Simulation summary

r2SCAN+rVV10//rev-vdW-DF2 predicts that the phosphorus adatom layer on (110)-oriented tetragonal-phase MoSi2 with Mo/Si surface termination (1.25 nm² cell) (remark: not checked against measurements; at best metastable in rev-vdW-DF2) has an adlayer formation energy per adsorbate at 16.8/nm², with gaseous PH3 and H2 as reference states of -0.28 eV.
optB88-vdW//rev-vdW-DF2 predicts that an overlayer of NH species on the ScSi(010) slab terminated by both Sc and Si atoms (bulk axes c < a < b) (1.16 nm² cell) (remark: not checked against measurements) has an adlayer formation energy per adsorbate at 0.9/nm², with gaseous NH3 and H2 as reference states of -0.54 eV, an adlayer formation energy per adsorbate at 3.4/nm², with gaseous NH3 and H2 as reference states of -0.75 eV and an adlayer formation energy per adsorbate at 11.2/nm², with gaseous NH3 and H2 as reference states of -0.70 eV.
r2SCAN+rVV10//rev-vdW-DF2 predicts that Al(CH3)-covered Pt(111) (1.29 nm² cell) (remark: not checked against measurements; the surface itself rearranges; a forced packing, past saturation) has a ΔEf per adsorbate at 10.9 nm^-2 vs. Al(s), CH4(g), H2(g), mean of -1.23 eV.
rev-vdW-DF2 predicts that atomic C adlayer on Al-terminated Al3Ta(110) (1.4 nm² cell) (remark: not checked against measurements; the surface itself rearranges; lies above a mixture of thinner and denser layers in rev-vdW-DF2) has an adlayer formation energy per adsorbate at 2.2/nm², with gaseous CH4 and H2 as reference states of 2.47 eV, an adlayer formation energy per adsorbate at 4.3/nm², with gaseous CH4 and H2 as reference states of 2.31 eV, an adlayer formation energy per adsorbate at 6.5/nm², with gaseous CH4 and H2 as reference states of 2.17 eV and an adlayer formation energy per adsorbate at 8.6/nm², with gaseous CH4 and H2 as reference states of 2.09 eV.
rev-vdW-DF2 predicts that an adlayer of Al(CH3) on Al-terminated θ-CuAl2(001) (1.46 nm² cell) (remark: not checked against measurements; the surface itself rearranges; lies above a mixture of thinner and denser layers in rev-vdW-DF2) has a ΔEf per adsorbate at 2.7 nm^-2 vs. Al(s), CH4(g), H2(g), mean of 0.17 eV and a ΔEf per adsorbate at 4.1 nm^-2 vs. Al(s), CH4(g), H2(g), mean of 0.16 eV.
RPBE//rev-vdW-DF2 gives an adlayer of CH3C on Rh(211) (1.07 nm² cell) an adlayer formation energy per adsorbate at 9.4/nm², with gaseous CH4 and H2 as reference states of 2.40 eV and an adlayer formation energy per adsorbate at 11.2/nm², with gaseous CH4 and H2 as reference states of 2.78 eV.
r2SCAN+rVV10//rev-vdW-DF2 predicts that HCOO-covered Ru(10-15) (1.35 nm² cell) (remark: lies above a mixture of thinner and denser layers in rev-vdW-DF2) has an average formation energy per adsorbate at a coverage of 8.1 nm⁻², relative to gas-phase H2O, CH4 and H2 of 0.86 eV.
r2SCAN+rVV10//rev-vdW-DF2 gives a layer of adsorbed SiH3 on the Si-terminated IrSi(011) slab (axes labelled so that b < a < c) (1.57 nm² cell) (remark: not checked against measurements; at best metastable in rev-vdW-DF2; lies above a mixture of thinner and denser layers in rev-vdW-DF2) an adlayer formation energy per adsorbate at 8.3/nm², with gaseous SiH4 and H2 as reference states of -0.88 eV.
RPBE//rev-vdW-DF2 gives hydrogen adatom layer on the RuAl(110) surface exposing both aluminum and ruthenium (1.01 nm² cell) (remark: not checked against measurements) an adsorbate formation energy averaged over the layer, 1.0 nm⁻², with the chemical potential set by H2(g) of -0.53 eV, an adsorbate formation energy averaged over the layer, 3.9 nm⁻², with the chemical potential set by H2(g) of -0.57 eV, an adsorbate formation energy averaged over the layer, 7.9 nm⁻², with the chemical potential set by H2(g) of -0.58 eV, an adsorbate formation energy averaged over the layer, 9.9 nm⁻², with the chemical potential set by H2(g) of -0.51 eV, an adsorbate formation energy averaged over the layer, 11.8 nm⁻², with the chemical potential set by H2(g) of -0.47 eV and an adsorbate formation energy averaged over the layer, 13.8 nm⁻², with the chemical potential set by H2(g) of -0.43 eV.
r2SCAN+rVV10//rev-vdW-DF2 predicts that an adlayer of EtCp on Ir(111) (1.61 nm² cell) (remark: not checked against measurements; a forced packing, past saturation) has an adlayer formation energy per adsorbate at 4.3/nm², with gaseous CH4 and H2 as reference states of 7.05 eV.
rev-vdW-DF2 gives an adlayer of CHC on Si-terminated NiSi2(111) (1.15 nm² cell) (remark: not checked against measurements) an adlayer formation energy per adsorbate at 0.9/nm², with gaseous CH4 and H2 as reference states of 3.74 eV.
r2SCAN+rVV10//rev-vdW-DF2 gives Cp/Mo(321) (1.67 nm² cell) (remark: not checked against measurements; a forced packing, past saturation) an adlayer formation energy per adsorbate at 4.8/nm², with gaseous CH4 and H2 as reference states of 5.08 eV and an adlayer formation energy per adsorbate at 5.4/nm², with gaseous CH4 and H2 as reference states of 5.61 eV.
optB88-vdW//rev-vdW-DF2 gives an overlayer of CH on the TiSi2(131) slab terminated by both Si and Ti atoms (Strukturbericht C54, bulk axes a < b < c) (1.11 nm² cell) (remark: not checked against measurements; the surface itself rearranges) an adlayer formation energy per adsorbate at 10.9/nm², with gaseous CH4 and H2 as reference states of 1.23 eV.
optB88-vdW//rev-vdW-DF2 gives an adlayer of NH on Co/Si-terminated CoSi2(110) (1.21 nm² cell) (remark: not checked against measurements; the surface itself rearranges; the thin slab's top layer has slid) an adlayer formation energy per adsorbate at 15.7/nm², with gaseous NH3 and H2 as reference states of -0.18 eV.
rev-vdW-DF2 gives N adlayer on the Ni(111) surface (0.85 nm² cell) (remark: not checked against measurements; lies above a mixture of thinner and denser layers in rev-vdW-DF2) an adsorbate formation energy averaged over the layer, 11.8 nm⁻², with the chemical potential set by N2(g) of 0.24 eV and an adsorbate formation energy averaged over the layer, 17.7 nm⁻², with the chemical potential set by N2(g) of 1.21 eV.
rev-vdW-DF2 gives fluorine adatom layer on the CoAl(110) surface exposing both aluminum and cobalt (0.91 nm² cell) (remark: not checked against measurements; the surface itself rearranges; at best metastable in rev-vdW-DF2) an adsorbate formation energy averaged over the layer, 15.4 nm⁻², with the chemical potential set by F2(g) of -3.56 eV.
RPBE//rev-vdW-DF2 gives an adlayer of CN on Hf/N-terminated HfN(100) (1.03 nm² cell) (remark: not checked against measurements) an average formation energy per adsorbate at a coverage of 1.0 nm⁻², relative to gas-phase CH4, NH3 and H2 of 1.75 eV, an average formation energy per adsorbate at a coverage of 2.9 nm⁻², relative to gas-phase CH4, NH3 and H2 of 1.88 eV, an average formation energy per adsorbate at a coverage of 3.9 nm⁻², relative to gas-phase CH4, NH3 and H2 of 1.94 eV, an average formation energy per adsorbate at a coverage of 4.9 nm⁻², relative to gas-phase CH4, NH3 and H2 of 2.01 eV, an average formation energy per adsorbate at a coverage of 5.8 nm⁻², relative to gas-phase CH4, NH3 and H2 of 2.11 eV and an average formation energy per adsorbate at a coverage of 6.8 nm⁻², relative to gas-phase CH4, NH3 and H2 of 2.24 eV.
optB88-vdW//rev-vdW-DF2 predicts that an adlayer of RuCp on Ru/Si-terminated CsCl-type RuSi(110) (0.97 nm² cell) (remark: not checked against measurements; at best metastable in rev-vdW-DF2; a forced packing, past saturation) has a ΔEf per adsorbate at 5.1 nm^-2 vs. Ru(s), CH4(g), H2(g), mean of 6.50 eV.
RPBE//rev-vdW-DF2 predicts that SiF adlayer on the Co/Si-terminated CoSi(100) surface (1.17 nm² cell) (remark: not checked against measurements) has an average formation energy per adsorbate at a coverage of 11.9 nm⁻², relative to gas-phase HF, SiH4 and H2 of -1.04 eV, an average formation energy per adsorbate at a coverage of 12.8 nm⁻², relative to gas-phase HF, SiH4 and H2 of -0.92 eV and an average formation energy per adsorbate at a coverage of 15.4 nm⁻², relative to gas-phase HF, SiH4 and H2 of -0.63 eV.
RPBE//rev-vdW-DF2 predicts that a layer of Br adatoms on the Si-terminated HfSi(210) surface (b < c < a setting) (1.07 nm² cell) (remark: not checked against measurements) has an adsorbate formation energy averaged over the layer, 7.5 nm⁻², with the chemical potential set by Br2(g) of -1.37 eV, an adsorbate formation energy averaged over the layer, 8.4 nm⁻², with the chemical potential set by Br2(g) of -1.22 eV and an adsorbate formation energy averaged over the layer, 9.4 nm⁻², with the chemical potential set by Br2(g) of -1.03 eV.
rev-vdW-DF2 gives N-terminated ε-TaN(10-11) covered with atomic chlorine (1.12 nm² cell) (remark: not checked against measurements; the surface itself rearranges) an adsorbate formation energy averaged over the layer, 10.7 nm⁻², with the chemical potential set by Cl2(g) of -2.13 eV and an adsorbate formation energy averaged over the layer, 12.5 nm⁻², with the chemical potential set by Cl2(g) of -1.79 eV.
r2SCAN+rVV10//rev-vdW-DF2 gives CHC adlayer on the Al/Rh-terminated RhAl(110) surface (1.01 nm² cell) (remark: not checked against measurements; the surface itself rearranges; lies above a mixture of thinner and denser layers in rev-vdW-DF2) an adlayer formation energy per adsorbate at 9.9/nm², with gaseous CH4 and H2 as reference states of 4.46 eV.
RPBE//rev-vdW-DF2 gives a NH overlayer on the Al-terminated (110) face of γ-TiAl (1.37 nm² cell) (remark: not checked against measurements) an adlayer formation energy per adsorbate at 0.7/nm², with gaseous NH3 and H2 as reference states of -0.51 eV, an adlayer formation energy per adsorbate at 2.2/nm², with gaseous NH3 and H2 as reference states of -0.52 eV, an adlayer formation energy per adsorbate at 4.4/nm², with gaseous NH3 and H2 as reference states of -0.50 eV, an adlayer formation energy per adsorbate at 6.6/nm², with gaseous NH3 and H2 as reference states of -0.46 eV and an adlayer formation energy per adsorbate at 8.8/nm², with gaseous NH3 and H2 as reference states of -0.41 eV.
r2SCAN+rVV10//rev-vdW-DF2 gives CHC-covered W(110) (1.14 nm² cell) (remark: a forced packing, past saturation) an adlayer formation energy per adsorbate at 7.9/nm², with gaseous CH4 and H2 as reference states of 1.86 eV.